According to DFT-r2SCAN, 3C-SiC (F-43m) with Al on 1.56% of the C sites (7.6×10²⁰ cm⁻³) (periodic array of neutral dopants, at the undoped r2SCAN lattice, no spin-orbit coupling) (remark: not checked against measurements) has a theoretical mean energy of the second-lowest majority-spin impurity band in the gap (above the valence band edge) of 1.14 eV, a theoretical bottom of the second-lowest majority-spin impurity band in the gap (above the valence band edge) of 1.02 eV, a theoretical top of the second-lowest majority-spin impurity band in the gap (above the valence band edge) of 1.28 eV, a filling of the second-lowest majority-spin impurity band in the gap of 100 %, a share on Al of the second-lowest majority-spin impurity band in the gap of 19 % and a site-projected weight on the neighbors of Al (second in-gap impurity band from the bottom, majority spin) of 28 %.
At the TASK on r2SCAN geometries level, heavily molybdenum-doped SnO2 (P42/mnm) with 3.12% tin-site substitution (8.6×10²⁰ cm⁻³) (periodic neutral impurities, r2SCAN lattice of the undoped host, spin-orbit coupling neglected) (remark: not checked against measurements) shows a theoretical mean energy of the second-lowest majority-spin impurity band in the gap (above the valence band edge) of 2.52 eV, a theoretical bottom of the second-lowest majority-spin impurity band in the gap (above the valence band edge) of 2.51 eV, a theoretical top of the second-lowest majority-spin impurity band in the gap (above the valence band edge) of 2.53 eV, a filling of the second-lowest majority-spin impurity band in the gap of 100 %, a share on Mo of the second-lowest majority-spin impurity band in the gap of 72 % and a site-projected weight on the neighbors of Mo (second in-gap impurity band from the bottom, majority spin) of 19 %.